First-principles data

| compound | symmetry | method | result |
|---|---|---|---|
| scandium orthotantalate | I4₁md | r²SCAN | ρ 6.76 g cm⁻³; energy relative to competing phases 28 meV per atom; cohesive energy Ec 7.34 eV/atom |
| PdCd₈Ag₁₆Si₇O₃₂ | P1 | r²SCAN | ρ 6.64 g cm⁻³; energy relative to competing phases 94 meV per atom; cohesive energy Ec 4.17 eV/atom |
| InBi₂O₄F | C2/m | r²SCAN | ρ 9.08 g cm⁻³; energy relative to competing phases 51 meV per atom; cohesive energy Ec 4.06 eV/atom |
| Rh₂Ac₅O₁₂ | C2/m | r²SCAN | ρ 8.05 g cm⁻³; energy relative to competing phases -16 meV per atom; cohesive energy Ec 6.02 eV/atom; DOS at the Fermi level 0.19 per eV per atom |